formula; symmetry; case; method; remark; result
interstitial C at the metastable form of the coincidence interface of Al-terminated θ-CuAl2(001) with N-terminated WC-type TaN(0001); -; A = 1.08 nm² per solute, coincidence lattice of 3:15 surface meshes, azimuthal rotation 15°, TaN strained by 0.1% and -3.7%; DFT (r2SCAN); "not checked against measurements; an idealized interface, with no sites tried inside the TaN; the clean interface may be only metastable; a lower structure may exist; the fracture surfaces are metastable; a lower, rearranged form isn't counted; the conductor would break within itself first"; free surface segregation energy, bulk CuAl2 interstitial site → TaN fracture surface (negative when surface-bound) -0.29 eV
dissociative electron capture by gaseous LuI2 to give LuI⁻ and atomic iodine; -; -; PBE0-D3(BJ)//ωB97X-D3(BJ); "not checked against measurements; includes a large, rough spin-orbit shift"; thermochemical onset at 0 K 2.66 eV
otherwise H-covered Si(111); -; reaction H2O(g) → OH* + H* (dissociative adsorption) at two neighbouring top atoms (bare Si and bare Si), 1.15 nm² cell; rev-vdW-DF2//r2SCAN+rVV10; "r2SCAN+rVV10 missed its lab check on barriers; a lower path may exist"; "Ea from the adsorbed state 0.04 eV; TS energy vs. separated reactants -0.88 eV; activation energy for the back reaction 1.99 eV"
Au; Fm-3m; -; DFT (r2SCAN); not checked against measurements; "areal ballistic conductance for transport normal to the (001) plane 0.867 ×10¹⁵ S/m²; areal ballistic conductance for transport normal to the (110) plane 0.903 ×10¹⁵ S/m²; areal ballistic conductance for transport normal to the (111) plane 0.844 ×10¹⁵ S/m²; orientation-averaged ballistic conductance per unit area 0.880 ×10¹⁵ S/m²"
clean Ru(0001); -; "reaction TiCl4 → TiCl3* + Cl* at a full inhibitor layer of bis(dimethylamino)dimethylsilane (bound by SiMe2(NMe2)2 → SiC6H17N2* + ½ H2; 1.9 per nm²), less one molecule per cell,, A = 1.57 nm² per cell"; r2SCAN+rVV10; -; "Ti–Cl distance between the reacting atoms in the transition state 2.94 Å; Cl–Ru distance between the reacting atoms in the transition state 2.39 Å"
molecular O2 trapped interstitially in an amorphous In/Ga/Zn oxide, In:Ga:Zn = 5:1:3; -; at a void-edge site hosting molecular O2 (S = 1) at q = 0, neither O coordinated to a metal, EF = EC, O2 gas reference; hybrid DFT (HSE06); "a learned potential made the glass; not checked against measurements, and a related check on crystals missed; without dispersion; one site in one model"; "energy required to form the defect in charge state 0 0.77 eV; energy required to form the defect in charge state -1 0.67 eV; energy required to form the defect in charge state -2 0.96 eV"
scission of chemisorbed CH3CH into adsorbed CH3 and adsorbed CH on CsCl-type RuSi(110) with Ru/Si termination; -; -; rev-vdW-DF2; this method missed its lab check; activation barrier relative to the adsorbed reactant 1.11 eV
gaseous ZrCl2(OiPr)2; -; -; PBE0-D3(BJ); -; "dipole moment of the molecule, μ 4.78 D; energy of the highest occupied molecular orbital -8.42 eV; calculated energy difference between the LUMO and the HOMO 7.48 eV; zero-point correction 521.4 kJ/mol; standard molar entropy at 298 K 558 J/(mol K); harmonic wavenumber of the strongest infrared band 1168 1/cm"
second transition state in the aqueous cleavage of the Si-O bond of Si(C2H5)(OH)2-OSiH3 (a cluster model of a low-k film or a silane's monolayer) by water; -; "3 further explicit waters, in pure water, associative path; at this point: Si-O breaks and H transfer"; B3LYP-D4/C-PCM; -; "Si–O distance to the leaving group 1.933 Å; magnitude of the unstable-mode frequency 501 1/cm"
hydrogen transfer from adsorbed CH3C to the Si-terminated TiSi(210) surface (b < c < a setting) to form adsorbed CH2C; -; -; r2SCAN+rVV10//rev-vdW-DF2; the same calculation in rev-vdW-DF2 missed its lab check; activation barrier relative to the adsorbed reactant 0.68 eV
4H-SiC; P63mc; Mg on Si's site next to interstitial O, 4H polytype, charge 0, Cs symmetry, local vibrational mode: the only one, mainly a stretch of C-O; DFT (r2SCAN); -; "isotopic shift in harmonic frequency when the defect's ¹⁶O is replaced by ¹⁸O -31.2 1/cm; ¹²C→¹³C isotope shift of the harmonic frequency for one C atom 1.32 Å from the defect's O -27.7 1/cm"
a-InZnO (In:Zn = 1:2); -; "O atom (bonded to 2 In and 2 Zn; 3.53 Å from the defect) at interstitial H (charge +1; as a hydroxyl; nearest metals Zn at 2.3 Å, Zn at 2.4 Å, In at 2.4 Å, Zn at 2.4 Å and In at 2.8 Å)"; LAK on r2SCAN geometries; "such values missed their lab check; a learned potential made the glass"; ¹⁷O C_Q 2.92 MHz
In2O3 with an amorphous structure; -; "O atom (bonded to 4 In; 3.52 Å from the defect) at an O vacancy (charge +2; the missing O was bonded to 4 In; nearest metals In at 2.1 Å, In at 2.2 Å, In at 2.3 Å, In at 2.7 Å and In at 3.5 Å)"; DFT (r2SCAN); "such values missed their lab check; a learned potential made the glass; the structure isn't a minimum in HSE06; includes a lasting rearrangement of the glass; the sign means little, as η is near 1"; "¹⁷O C_Q -3.03 MHz; quadrupole asymmetry parameter η 1"
amorphous Al2O3 with 7.2 OH groups/nm²; -; "F atom (in HF, which has no bond to the surface; bonded to H; donating an H bond to O) of reacted SF4 (split into F2OS (with O from the slab, with no bond to the surface), HF (with H from the slab, with no bond to the surface) and F (on Al)), adsorbed at an areal density of 0.90/nm²"; PBEsol ΔSCF on r2SCAN+rVV10 geometries; "its lab check passed, but had no case like this; one small patch, and a learned potential made the glass; the surface is metastable, as it has a lower form; other products may be lower"; F 1s core-level binding energy (CLBE, from the surface's pre-adsorption vacuum level, aligned to one measured peak) 690.59 eV
gas-phase reaction Si(CH3)3(OC(CH3)(CHC(CH3)(O))) → Si(CH2)(CH3)(OC(CH3)(CHC(CH3)(O))) + CH4; -; -; ωB97M-V//PBE0-D3(BJ); not checked against measurements; ΔH_298K of reaction 140.3 kJ/mol
OH⁻ formation from Te(OH)2 by gas-phase DEA with loss of neutral Te(OH); -; -; B2GP-PLYP-D3(BJ)//ωB97X-D3(BJ); not checked against measurements; thermochemical onset at 0 K 1.07 eV
additional F atom in a-TiSi; -; ensemble average over cells, tunneling effects ignored; r2SCAN + harmonic transition-state theory; "not checked against measurements; a site's energy may be too low, if the glass itself settled; a most stable site has a host atom moved to another place, and a lower one may have been missed; a saddle's energy may be too low, if the glass itself settled; for H in metallic glasses such barriers are mostly above the measured ones; a learned potential made the glass; may be off by several orders of magnitude"; "decadic logarithm of the 25 °C diffusion constant in m²/s -39.1; decadic logarithm of the 100 °C diffusion constant in m²/s -32.5; decadic logarithm of the 400 °C diffusion constant in m²/s -20.9"
Pca2_1 HfO2 (001) slab in vacuum (6 cation layers); -; clean slab at +3% equibiaxial strain, polar axis along [001], surfaces named for the initial (as-cut) polarization direction; one-shot HSE06 on r2SCAN+rVV10 orbitals and geometries; not checked against measurements; E_bulk(parent crystal, same strain) − E_bulk(monoclinic P21/c, unstrained) 149.2 meV per cation
amorphous Si3N4 with 4.3×10¹⁴ cm⁻² NH2 and 4.3×10¹⁴ cm⁻² NH; -; "HfCl4 adsorbed on a full inhibitor layer of benzenethiol (bound by PhSH + NH2* → C6H5S* + NH3; 3.4 per nm²), less one molecule per cell,, A = 1.16 nm² per cell"; transition-state theory on rev-vdW-DF2//r2SCAN+rVV10; "not checked against measurements; one patch of a glass that a learned potential made; the slab has a lower form; with estimated vibrations"; "Arrhenius activation energy of molecular desorption at 250 °C 1.12 eV; log10(k_des/s⁻¹) for molecular desorption at 150 °C 5.2; log10(k_des/s⁻¹) for molecular desorption at 250 °C 7.8; log10(k_des/s⁻¹) for molecular desorption at 350 °C 9.5"
layered hexagonal GaN kept flat, O substituting on 12.5% of the anion sites, with vacancies on 4.17% of the cation sites compensating; -; Ga46N42O6 cell at its equilibrium lattice parameters; DFT (LDA); not checked against measurements; relative energy (wurtzite phase = 0) 424.3 meV per formula unit
gaseous NiCl2(NMe3)⁺; -; quartet, in loosely held pieces, cation of: dichloro(trimethylamine)nickel; ωB97X-D3(BJ); -; "shortest Ni–Cl distance 2.040 Å; distance between Ni and N 5.392 Å"
the gas-phase reaction HfCp2Me2 + HF → HfCp2MeF + CH4; -; -; CCSD(T)//PBE0-D3(BJ); -; ΔH_298K for the reaction -215.7 kJ/mol
inward migration of N at the RuAl(100) surface with Al termination; -; 1.4 × 10¹⁴ N atoms/cm², from the preferred adsorption site to the preferred site up to 2.15 Å below the surface; BEEF-vdW + harmonic transition-state theory on rescaled rev-vdW-DF2 geometries and vibrations; not checked against measurements; "base-10 logarithm of the rate constant in s⁻¹ at 200 °C -17.1; base-10 logarithm of the rate constant in s⁻¹ at 300 °C -11.9; base-10 logarithm of the rate constant in s⁻¹ at 400 °C -8.2"
amorphous TiO2 with 4.1 OH/nm²; -; "MoO2Cl2 adsorbed on a full inhibitor layer of butylphosphonic acid (bound by BuPO3H2 + OH* → PC4H10O3* + H2O; 3.4 per nm²), less one molecule per cell,, A = 1.46 nm² per cell"; transition-state theory on optB88-vdW//r2SCAN+rVV10; "not checked against measurements; one patch of a glass that a learned potential made; the reference layer relaxed to a lower form; with estimated vibrations"; "Arrhenius activation energy of molecular desorption at 400 °C 0.88 eV; log10(k_des/s⁻¹) for molecular desorption at 250 °C 9.4; log10(k_des/s⁻¹) for molecular desorption at 400 °C 11.3; log10(k_des/s⁻¹) for molecular desorption at 550 °C 12.5"
amorphous phase of In-Ga-Zn-O with 4:2:3 cation stoichiometry; -; "In atom (bonded to 6 O; 3.80 Å from the defect) at an O vacancy (charge 0; the missing O was bonded to 3 In and 1 Zn; nearest metals In at 1.7 Å, In at 2.1 Å, Zn at 2.4 Å, In at 2.7 Å and Zn at 3.1 Å)"; DFT (r2SCAN); "not checked against measurements; a learned potential made the glass; it may ionize in a larger cell; with the core hole its sign may differ"; "initial-state In 1s core-level binding energy shift relative to the In average in the defect-free film -0.21 eV; initial-state contribution to the In 1s binding energy shift, referenced to the same atom with no defect present 0.14 eV"
interstitial Ag in amorphous Ti35Al15N50; -; starting positions at the largest voids, after relaxation, mean over sites; DFT (r2SCAN); "this method missed its lab check; a learned potential made the glass; single hops understate the barrier to diffusion"; "smallest single-jump activation barrier 1.61 eV; solution energy at the saddle point of the lowest-barrier hop, relative to bulk Ag 3.48 eV"
clean Mo(110); -; "reaction Hf(NMe2)4 → C8H23HfN4* + H* (by C-H scission; Hf(NMe2)4 = tetrakis(dimethylamido)hafnium) at a full inhibitor layer of acetic acid (bound by AcOH → C2H3O* + O* + ½ H2; 3.9 per nm²), less one molecule per cell,, A = 1.54 nm², P = 10 Pa"; transition-state theory on optB88-vdW//r2SCAN+rVV10; "not checked against measurements; an unconfirmed saddle; with estimated vibrations"; "Arrhenius parameter Ea for the rate constant from the adsorbed state at 250 °C 0.37 eV; log10 of the rate constant from the adsorbed state in s⁻¹ at 250 °C 9.5; log10 of the reverse rate constant in s⁻¹ at 250 °C 1.9; log10 of the reactive sticking probability at 250 °C 0.0"
single Mn adatom on suspended graphene with one C vacancy, biaxially stretched by 2%; -; -; r2SCAN+rVV10; not checked against measurements; through-sheet diffusion barrier from where the atom lands 2.12 eV
Mg-substituted polar orthorhombic HfO2 with Mg on 9.38% of cation sites and 4.69% of the O sites vacant to compensate it; -; cell and ions relaxed to zero stress, single Hf29Mg3O61 SQS cell; DFT (PBEsol); "not checked against measurements; uncertain, as one strain is very soft"; "polycrystalline bulk modulus in the Hill approximation 193 GPa; shear modulus G (VRH) 83 GPa"
second transition state in the aqueous cleavage of the Si-Si bond of Si(OH)F-Si on an edge of a ten-atom cage cut from silicon and capped with H, as on a (100) face (a cluster model of silicon) by HF2⁻; -; "3 further explicit waters, etchant at 1 mol/L, associative path; at this point: Si-Si breaks"; ωB97M-V/SMD//B3LYP-D4; -; "Si(central)–Si(leaving) Wiberg index 0.08; net atomic charge of the silicon centre from intrinsic atomic orbitals 1.63 e; IAO-derived partial atomic charge on the Si being displaced -0.43 e"
amorphous phase of In-Ga-Zn-O with 1:2:1 cation stoichiometry; -; "O atom (bonded to 1 In and 2 Ga; 3.68 Å from the defect) at interstitial H (charge +1; as a hydroxyl; nearest metals Ga at 2.4 Å, In at 2.6 Å, In at 2.7 Å, In at 2.9 Å and In at 3.0 Å)"; HSE06 on r2SCAN geometries; "such values missed their lab check; a learned potential made the glass"; ¹⁷O C_Q -4.77 MHz
gaseous RuBr2(CO); -; name: dibromo(carbonyl)ruthenium; PBE0-D3(BJ)//ωB97X-D3(BJ); "not checked against measurements; a ground state's spin is unsure"; adiabatic ionization energy 8.90 eV